DFT results

Task: estimate the HSE06 ΔSCF on r2SCAN geometries result for an O atom (neighbours In at 2.04 Å (which has 5 O), In at 2.24 Å (5 O), In at 2.26 Å (6 O), In at 2.29 Å (7 O); 2.7 Å from the defect) at an O vacancy (charge 0; the missing O was bonded to 4 In; nearest metals In at 1.6 Å, In at 1.8 Å, In at 2.4 Å, In at 2.5 Å and In at 3.7 Å) in am-In2O3 (remark: not checked against measurements; a learned potential made the glass).
Answer: O 1s chemical shift in binding energy, referenced to the average of all O sites in the defect-free film 0.36 eV

Task: estimate the HSE06 ΔSCF result for an O atom (bonded to 2 Si at 1.64 to 1.70 Å with an angle of 128°; 3.2 Å from the defect's centre; 1.4 Å into the amorphous SiO2 from the Si/SiO2 interface at the channel's upper face) at a Si dangling bond (backed by three Si) (charge -1; 0.4 Å into the Si from the Si/SiO2 interface at the channel's upper face) in a stack of La-doped HfO2/SiO2 on Si(001) (remark: atoms' shifts narrowly missed their lab check; one small model of the interface).
Answer: O 1s core-level shift relative to the mean binding energy inside the defect-free amorphous SiO2 on the channel's upper face -1.35 eV

Q: What does r2SCAN ΔSCF give for an O atom (neighbours Zn at 1.97 Å (which has 4 O), In at 2.11 Å (4 O), In at 2.17 Å (6 O); 2.33 Å from the defect) at an O vacancy (charge +2; the missing O was bonded to 3 In and 1 Zn; nearest metals In at 2.1 Å, In at 2.2 Å, Zn at 2.3 Å, In at 2.7 Å and Zn at 3.2 Å) in a-In-Zn-O (cation ratio In:Zn = 2:1) (remark: not checked against measurements; a learned potential made the glass; includes a lasting rearrangement of the glass; without the cell's charged background, about 0.2 eV higher per unit of positive charge)?
A: The O 1s chemical shift in binding energy, referenced to the average of all O sites in the defect-free film is 0.13 eV.

Task: estimate the HSE06 ΔSCF result for an O atom (bonded to 3 Al at 1.77 to 1.87 Å; 2.4 Å from the defect's centre; 5.3 Å into the amorphous Al2O3 from the interface) at an O vacancy (charge 0; 5.2 Å into the amorphous Al2O3 from the interface) in a stack of a-Al2O3/a-InGa3Zn2O8 stack (remark: atoms' shifts narrowly missed their lab check; one small model of the interface).
Answer: defect-induced shift in the O 1s binding energy of the same atom -0.04 eV

Q: What does r2SCAN ΔSCF on HSE06 geometries give for an O atom (bonded to 2 Si at 1.63 to 1.64 Å with an angle of 138°; 3.4 Å from the defect's centre; 0.1 Å into the Si from the interface) at a Si dangling bond (backed by three Si, a centre of the Pb family) (charge -1; 1.1 Å into the Si from the interface) in a stack of SiO2 on Si(001) (model 4) (remark: atoms' shifts narrowly missed their lab check; one small model of the interface; includes this model's interface dipole)?
A: The O 1s BE shift (reference: mean peak position inside the amorphous SiO2, defect absent) is -1.79 eV.

Task: estimate the HSE06 ΔSCF on r2SCAN+rVV10 geometries result for an O atom (in C5H2F6O2; bonded to H and C; donating an H bond to O) of reacted hexafluoroacetylacetone (enol) (turned into C6H5F6O2 (with CH3 from the slab, on Si)) on amorphous SiO2 with 4.1 Si-CH3 per nm² (coverage 0.69 per nm²) (remark: not checked against measurements; one small patch, and a learned potential made the glass; other products may be lower).
Answer: core-level O 1s binding-energy shift (relative to O bonded to H and C in gaseous Hhfac) -1.85 eV

Task: estimate the PBEsol ΔSCF on r2SCAN geometries result for the vacancy-aluminum pair (V_O–Al_Zr) in HfZrO4 (Pc) (polar orthorhombic phase, Hf and Zr in alternate (001) planes, charge +1, on the O site with 2 Zr at 2.04 to 2.16 Å and 1 Hf at 2.13 Å, atom: O with 1 Al at 1.90 Å, 1 Zr at 2.10 Å and 1 Hf at 2.19 Å, 1.9 Å from the defect) (remark: such values missed their lab check).
Answer: O 1s BE shift referenced to the same crystallographic site in the pristine host 0.38 eV and O 1s core-level binding energy shift relative to the average over O sites in the perfect crystal 0.16 eV

Q: What does HSE06 ΔSCF on r2SCAN geometries give for an O atom (neighbours Ga at 1.86 Å (which has 5 O), Zn at 2.08 Å (5 O), In at 2.25 Å (5 O); 3.36 Å from the defect) at an O vacancy holding one H (charge -1; as H on metal; the missing O was bonded to 3 In and 1 Ga; nearest metals Zn at 1.4 Å, In at 1.8 Å, In at 2.3 Å, Ga at 3.0 Å and Ga at 3.5 Å) in low-density a-InGaZnO4 model with ρ = 5.53 g·cm⁻³ (remark: not checked against measurements; a learned potential made the glass; metals trap two of the electrons, and in HSE06 such forms are almost never as stable as charge +1; includes a lasting rearrangement of the glass; without the cell's charged background, about 0.2 eV higher per unit of positive charge)?
A: The O 1s chemical shift in binding energy, referenced to the average of all O sites in the defect-free film is -1.30 eV.

Q: What does HSE06 ΔSCF give for an O atom (bonded to 1 Zn at 1.96 Å and 3 In at 2.12 to 2.37 Å; 6.4 Å into the amorphous In3GaZn2O8 from the interface) in a stack of a-HfO2/a-In3GaZn2O8 stack (remark: atoms' shifts narrowly missed their lab check; one small model of the interface)?
A: The O 1s chemical shift from the average binding energy in the bulk-like region of the amorphous In3GaZn2O8 is -0.08 eV.

Q: What does r2SCAN ΔSCF on HSE06 geometries give for an O atom (bonded to 2 Si at 1.63 to 1.65 Å with an angle of 150°; 1.7 Å from the defect's centre; 0.1 Å into the amorphous SiO2 from the Si/SiO2 interface at the channel's lower face) at a Si dangling bond (backed by two Si and one O) (charge 0; spin moment 1 μB; 0.5 Å into the Si from the Si/SiO2 interface at the channel's lower face) in a stack of Al2O3/SiO2 gate stack on Si(001) (remark: atoms' shifts narrowly missed their lab check; one small model of the interface; the mean of any spin-split line)?
A: The O 1s core-level shift relative to the mean binding energy inside the defect-free amorphous SiO2 on the channel's upper face is -1.43 eV.

Q: What does PBEsol ΔSCF on HSE06 geometries give for an O atom (bonded to 2 Al at 1.84 to 1.92 Å and 1 Zr at 2.10 Å; 2.2 Å from the defect's centre; 0.4 Å into the amorphous Al2O3 from the interface) at an O vacancy (charge +2; 0.6 Å into the amorphous ZrO2 from the interface) in a stack of a-ZrO2/a-Al2O3 stack (remark: atoms' shifts narrowly missed their lab check; one small model of the interface; includes a wider rearrangement of the stack)?
A: The defect-induced shift in the O 1s binding energy of the same atom is 1.12 eV, the initial-state component of the O 1s CLS vs. the same atom in the defect-free cell is 1.16 eV and the final-state contribution to the O 1s core-level shift relative to the same atom without the defect is -0.04 eV.

Q: What does r2SCAN ΔSCF on r2SCAN+rVV10 geometries give for an O atom (in O2; bonded to O, and to Al of the surface; one of 2 alike) of reacted H2O2 (split into O2 (on Al) and 2 × H (on N)) on clean AlN(10-10) surface (coverage 1.08 per nm²) (remark: not checked against measurements; other products may be lower; less sure, as electrons probably drifted into a level that the hole pulls down)?
A: The shift in oxygen 1s binding energy from that of oxygen bonded to hydrogen and oxygen in H2O2 vapor is -5.42 eV and the final-state (screening) part of the O 1s shift (relative to O bonded to H and O in gaseous H2O2) is -2.80 eV.

Task: estimate the LAK ΔSCF on r2SCAN geometries result for an O atom (of a hydroxyl; neighbours Ga at 1.83 Å (which has 4 O), Ga at 2.16 Å (4 O); H at 0.976 Å; 0.98 Å from the defect) at an O vacancy holding two H (charge +2; as one H on metal and a hydroxyl; the missing O was bonded to 3 Ga; nearest metals Ga at 2.0 Å, Ga at 2.2 Å, Ga at 2.6 Å, Ga at 3.2 Å and Ga at 3.4 Å) in a-In-Ga-O (cation ratio In:Ga = 1:5) (remark: a learned potential made the glass; without the cell's charged background, about 0.2 eV higher per unit of positive charge).
Answer: O 1s chemical shift in binding energy, referenced to the average of all O sites in the defect-free film 0.91 eV

Task: estimate the r2SCAN ΔSCF result for an O atom (neighbours Ga at 1.82 Å (which has 4 O), Ga at 1.93 Å (5 O), In at 2.20 Å (5 O)) in amorphous In-Ga oxide (In:Ga = 1:1) (defect-free, quenched sample 2) (remark: not checked against measurements; a learned potential made the glass).
Answer: O 1s chemical shift in binding energy, referenced to the average of all O sites in the defect-free film -0.03 eV

Task: estimate the HSE06 ΔSCF result for an O atom (bonded to 2 Si at 1.66 to 1.67 Å with an angle of 141°; 0.1 Å into the amorphous HfO2 from the interface) in a stack of HfO2 on Si(001) (remark: atoms' shifts narrowly missed their lab check; one small model of the interface).
Answer: O 1s chemical shift from the average binding energy in the bulk-like region of the amorphous HfO2 0.99 eV

Q: What does PBEsol ΔSCF on r2SCAN geometries give for an O atom (bonded to 1 Hf at 1.94 Å, 1 Ti at 2.00 Å and 1 Y at 2.10 Å; bonded to the added Y; 1.9 Å into the monoclinic HfO2(010) from the electrode's outer plane) at Y on Hf's site (2.8 Å into the monoclinic HfO2(010) from the electrode's outer plane) in a stack of metal-insulator-metal stack of monoclinic (010) HfO2 with (001) TiN electrodes (remark: atoms' shifts narrowly missed their lab check; one small model of the interface; the stack has a lower, rebuilt form)?
A: The defect-induced shift in the O 1s binding energy of the same atom is -0.54 eV, the initial-state component of the O 1s CLS vs. the same atom in the defect-free cell is -0.48 eV and the final-state contribution to the O 1s core-level shift relative to the same atom without the defect is -0.06 eV.

Task: estimate the HSE06 ΔSCF on r2SCAN+rVV10 geometries result for an O atom (in C4H10AlO; bonded to C and Al) of reacted AlMe2(OiPr) (split into C4H10AlFO (with F from the slab, on F) and CH3 (on Si)) on β-Si3N4(0001) with 6.0 F and 6.0 NH per nm² (coverage 0.67 per nm²) (remark: not checked against measurements; other products may be lower).
Answer: ΔBE(O 1s) vs. O bonded to C and Al in AlMe2(OiPr)(g) -0.73 eV

Task: estimate the r2SCAN ΔSCF result for the vacancy-fluorine pair (V_O–F_O) in HfSiO4 (I41/amd) (charge +1, atom: O with 1 Si at 1.65 Å and 2 Hf at 2.12 to 2.24 Å, 2.4 Å from the defect) (remark: such values missed their lab check).
Answer: ΔE_B(O 1s) relative to the perfect crystal 0.44 eV, O 1s BE shift due to initial-state effects, relative to the perfect lattice 0.54 eV and core-hole screening component of the oxygen 1s XPS chemical shift vs. the defect-free crystal -0.10 eV

Task: estimate the r2SCAN ΔSCF result for an O atom (neighbours In at 2.11 Å (which has 5 O), In at 2.14 Å (6 O), In at 2.18 Å (5 O); 2.56 Å from the defect) at an O vacancy (charge +2; the missing O was bonded to 1 In, 2 Ga and 1 Zn; nearest metals In at 2.2 Å, Ga at 2.2 Å, Ga at 2.4 Å, Zn at 3.1 Å and Ga at 3.2 Å) in a-In–Ga–Zn–O with cation ratio In:Ga:Zn = 4:2:3 (remark: not checked against measurements; a learned potential made the glass; the structure isn't a minimum in HSE06; without the cell's charged background, about 0.2 eV higher per unit of positive charge).
Answer: O 1s chemical shift in binding energy, referenced to the average of all O sites in the defect-free film 0.10 eV

Q: What does r2SCAN ΔSCF give for the oxygen-germanium pair (O_i–Ge_Ga) in beta-Ga2O3 (C2/m) (charge -1, on the Ga site with 4 O at 1.84 to 1.87 Å, atom: O with 1 Ge at 1.81 Å, 2 Ga at 1.92 to 2.04 Å and 2 O at 2.30 to 2.33 Å, part of the defect) (remark: such values missed their lab check)?
A: The O 1s core-level binding energy shift relative to the average over O sites in the perfect crystal is -1.92 eV, the initial-state component of the O 1s XPS chemical shift, referenced to the mean of all oxygen sites in the defect-free crystal is -1.92 eV and the final-state contribution to the O 1s core-level shift relative to the average over O sites in the perfect crystal is 0.00 eV.

Task: estimate the r2SCAN ΔSCF result for an O atom (bonded to 3 Hf at 2.06 to 2.10 Å; 3.5 Å into the monoclinic HfO2(010) from the electrode's outer plane) in a stack of monoclinic HfO2(010) between Mo(110) electrodes (remark: atoms' shifts narrowly missed their lab check; one small model of the interface; the shift's zero is unsure by a few tenths of an eV).
Answer: O 1s core-electron binding energy shift (ΔCEBE), zeroed at the mean 3 to 5.5 Å from the metal in the monoclinic HfO2(010) layer -0.13 eV

Task: estimate the LAK ΔSCF on r2SCAN geometries result for an O atom (neighbours Ga at 1.78 Å (which has 4 O), Ga at 1.79 Å (4 O); 2.95 Å from the defect) at an O vacancy holding one H (charge -1; as H on metal; the missing O was bonded to 3 Ga; nearest metals Ga at 1.5 Å, Ga at 1.6 Å, Ga at 2.1 Å, Ga at 2.7 Å and Ga at 3.4 Å) in a-In–Ga–Zn–O with cation ratio In:Ga:Zn = 1:4:1 (remark: not checked against measurements; a learned potential made the glass; metals trap two of the electrons, and in HSE06 such forms are almost never as stable as charge +1; without the cell's charged background, about 0.2 eV higher per unit of positive charge).
Answer: O 1s chemical shift in binding energy, referenced to the average of all O sites in the defect-free film -0.70 eV

Q: What does r2SCAN ΔSCF give for an O atom (bonded to 4 Al at 1.90 to 2.06 Å; 3.7 Å into the amorphous Al2O3 from the electrode's outer plane) in a stack of a-Al2O3 with Mo(110) top and bottom electrodes (remark: atoms' shifts narrowly missed their lab check; one small model of the interface; the stack has a lower, rebuilt form; the shift's zero is unsure by a few tenths of an eV)?
A: The core-level shift (CLS) of O 1s from its mean binding energy in amorphous Al2O3 between 3 and 5.5 Å from the metal is 0.26 eV.

Q: What does PBEsol ΔSCF on r2SCAN geometries give for N on O's site next to interstitial H in anatase TiO2 (I41/amd) (charge 0, atom: O with 3 Ti at 1.89 to 2.01 Å, 3.0 Å from the defect) (remark: such values missed their lab check)?
A: The ΔE_B(O 1s) relative to the perfect crystal is 0.09 eV.

Q: What does LAK ΔSCF on r2SCAN geometries give for an O atom (of a hydroxyl; neighbours Ga at 1.93 Å (which has 5 O), Zn at 2.05 Å (5 O); H at 0.988 Å; 0.99 Å from the defect) at interstitial H (charge -1; as a hydroxyl; nearest metals Ga at 2.4 Å, Ga at 2.5 Å, Zn at 2.5 Å, Ga at 2.7 Å and Ga at 2.9 Å) in a-Ga-Zn-O (cation ratio Ga:Zn = 1:1) (remark: a learned potential made the glass; metals trap two of the electrons, and in HSE06 such forms are almost never as stable as charge +1; includes a lasting rearrangement of the glass; without the cell's charged background, about 0.2 eV higher per unit of positive charge)?
A: The O 1s chemical shift in binding energy, referenced to the average of all O sites in the defect-free film is 1.09 eV.

Task: estimate the r2SCAN ΔSCF on r2SCAN+rVV10 geometries result for an O atom (bonded to S) of intact adsorbed MeSO3H on amorphous Al2O3 with 7.2 OH groups/nm² (coverage 0.90 per nm²) (remark: not checked against measurements; one small patch, and a learned potential made the glass; the surface is metastable, as it has a lower form; at best metastable, as a reacted form is lower).
Answer: core-level shift (CLS) of O 1s with respect to O bound to S in the free methanesulfonic acid molecule -0.78 eV, initial-state part of the O 1s shift (relative to O bonded to S in gaseous MeSO3H) 0.11 eV and final-state (screening) part of the O 1s shift (relative to O bonded to S in gaseous MeSO3H) -0.89 eV

Task: estimate the r2SCAN ΔSCF on HSE06 geometries result for the mean line of the regular O atoms inside the amorphous SiO2 in a stack of a-ZrO2/a-SiO2 stack (remark: one small model of the interface; includes this model's interface dipole).
Answer: O 1s chemical shift from the average binding energy in the bulk-like region of the amorphous ZrO2 1.99 eV

Task: estimate the r2SCAN ΔSCF result for an O atom (neighbours In at 2.00 Å (which has 5 O), In at 2.03 Å (5 O), In at 2.24 Å (6 O), In at 2.62 Å (6 O); 2.72 Å from the defect) at an O vacancy holding one H (charge +1; as H on metal; the missing O was bonded to 3 In; nearest metals In at 2.0 Å, In at 2.1 Å, In at 2.2 Å, In at 3.7 Å and In at 3.7 Å) in a-In-Ga-O (cation ratio In:Ga = 3:1) (remark: not checked against measurements; a learned potential made the glass; without the cell's charged background, about 0.2 eV higher per unit of positive charge).
Answer: O 1s chemical shift in binding energy, referenced to the average of all O sites in the defect-free film -0.31 eV

Q: What does HSE06 ΔSCF on r2SCAN geometries give for the oxygen-zirconium pair (O_i–Zr_Hf) in baddeleyite-type HfO2 (charge +2, atom: O with 2 O at 1.47 to 1.50 Å and 2 Hf at 2.27 to 2.61 Å, part of the defect) (remark: such values missed their lab check)?
A: The O 1s core-level binding energy shift relative to the average over O sites in the perfect crystal is 6.03 eV.

Task: estimate the r2SCAN ΔSCF on HSE06 geometries result for an O atom (bonded to 2 Al at 1.77 to 1.90 Å and 1 In at 2.11 Å; 1.6 Å from the defect's centre; 0.7 Å into the amorphous Al2O3 from the interface) at an O vacancy (charge +2; 1.2 Å into the amorphous Al2O3 from the interface) in a stack of amorphous Al2O3 on bixbyite In2O3(001) (remark: atoms' shifts narrowly missed their lab check; one small model of the interface).
Answer: defect-induced shift in the O 1s binding energy of the same atom 1.30 eV

Q: What does HSE06 ΔSCF give for an O atom (bonded to 3 Zn at 1.88 to 1.91 Å; 0.8 Å into the ZnO from the interface) in a stack of ZnO(11-20) with an amorphous Al2O3 overlayer (remark: atoms' shifts narrowly missed their lab check; one small model of the interface)?
A: The ΔBE(O 1s) vs. the ZnO interior mean is -0.71 eV.

Task: estimate the HSE06 ΔSCF on r2SCAN geometries result for an O atom (of a hydroxyl; neighbours Zn at 2.07 Å (which has 4 O), Zn at 2.11 Å (4 O), In at 2.23 Å (5 O); H at 0.992 Å; 0.99 Å from the defect) at interstitial H (charge -1; as a hydroxyl; nearest metals Zn at 2.1 Å, In at 2.4 Å, Zn at 2.5 Å, Zn at 2.6 Å and Zn at 2.9 Å) in a-In–Ga–Zn–O with cation ratio In:Ga:Zn = 5:1:6 (remark: a learned potential made the glass; the structure isn't a minimum in HSE06; it may ionize in a larger cell; metals trap two of the electrons, and in HSE06 such forms are almost never as stable as charge +1; includes a lasting rearrangement of the glass; without the cell's charged background, about 0.2 eV higher per unit of positive charge).
Answer: O 1s chemical shift in binding energy, referenced to the average of all O sites in the defect-free film 1.85 eV